Simulation summary

Crystal & Case & Method & Remark & Internuclear distance of the cobalt-hydrogen bond [Å] & Length of the shortest cobalt–cobalt bond [Å] & Longest Co–Co bond length [Å] & r(Co_surf–Si_ads) [Å] \\
\hline
Co(0001) (clean surface) & surface Co atom (bonded to H and 9 Co, and to Si of the adsorbate; 0.1 Å above the adsorbate-free surface's top heavy atom; one of 3 alike) beside reacted SiH3(NiPr2) (split into C6H15NSi (on Co) and 2 × H (on Co)), surface coverage 1.19 nm⁻² & r2SCAN+rVV10 & other products may be lower & 1.66 & 2.43 & 2.60 & 2.20 \\